* Mg₂Ir₃Zn₃ intermetallic in Amm2, silver-for-iridium substitution (Ag_Ir) (site 2 of 2), 1 in every 9 substituted: vdW-DF2 near-Fermi-level density of states (DOS, window half-width ≈ 0.4 eV) 0.365 states/eV per atom
* 2H delafossite copper(I) aluminate, titanium-for-aluminum substitution (Ti_Al), 1 in every 18 substituted: DFT-PBEsol net spin magnetisation per cell 1 Bohr magnetons, maximum atom-resolved spin moment 0.620 Bohr magnetons
* ordered Hf₀.₅Zr₀.₅S₂ in P2/m: rev-vdW-DF2 atomic volume 22.8 A^3/atom
* magnesium cadmium zinc telluride Mg₂CdZnTe₄ in R3m: DFT-r2SCAN ΔHf -0.80 eV atom⁻¹
* BaS₂ (barium disulfide) in C2/c, (010) surface plane, 9.4-Å-thick slab: rev-vdW-DF2 CBM depth below vacuum 2.88 eV
* Ti2VSi2Ge in Cmmm, (010) surface, 12.8 Å film: DFT-HSE06 (remark: doubtful: it includes the strain energy of another functional's geometry) surface energy per unit area 1.12 J/m2
* ordered Mg₀.₂₅Zn₀.₇₅O in Cmmm, tin-for-zinc substitution (Sn_Zn) (site 2 of 2), 1 in every 12 substituted: DFT-HSE06 (remark: doubtful: it includes the strain energy of another functional's geometry) energy of substitution 3.27 eV
* ordered Cd₀.₂Hg₀.₈Te in I4̄m2: DFT-PBEsol ΔHf -0.17 eV atom⁻¹
* aluminum zirconium carbide Al₄Zr₂C₅ in R3̄m, arsenic-for-aluminum substitution (As_Al) (site 2 of 2), 1 in every 12 substituted: DFT-PBEsol near-Fermi-level density of states (DOS, window half-width ≈ 0.4 eV) 0.115 states/eV per atom
* CsO₃Br in R3m, selenium-for-bromine substitution (Se_Br), 1 in every 9 substituted: DFT (LDA) net spin magnetisation per cell 1 Bohr magnetons, maximum atom-resolved spin moment 0.260 Bohr magnetons
* Sr2As5P in Cm: DFT-r2SCAN near-Fermi-level density of states (DOS, window half-width ≈ 0.4 eV) 0.075 states/eV per atom, ΔH_mix relative to SrP₃ (C2/m) and SrAs₃ (C2/m) 8.821 meV/atom
* SnCdAt₄ in P2₁/m: DFT (LDA) atomic volume 38.9 A^3/atom
* Cu₃NiAl₆ intermetallic in Amm2: OFR2 (remark: doubtful: the cell and its end members may not have kept one structure) ΔH_mix relative to Ni₂Al₃ (I4/mmm) and Cu₂Al₃ (I4/mmm) 14.79 meV/atom
* In₄PAs₂Sb in P4̄2m, neutral antisite antimony on the phosphorus sublattice (Sb_P), simulation box of 32 atoms: PBE0-1/3 calculated largest energy gap near the Fermi level 1.402 eV, calculated gap between the highest occupied and lowest unoccupied levels 1.402 eV
* Ba3MgO in Pm-3m, Li substituting for Mg, 1 in 8: DFT (LDA) near-Fermi-level density of states (DOS, window half-width ≈ 0.4 eV) 0.882 states/eV per atom
* Pd₂Al intermetallic, film, in (001) orientation,, ca. 15 Å thick, outermost palladium exchanged for platinum: DFT-PBEsol mean distance to the closest neighbouring atom 2.557 angstrom, vertical distance between the top and bottom atoms 12.95 angstrom, substituent–host nearest-neighbor distance in the film 2.532 angstrom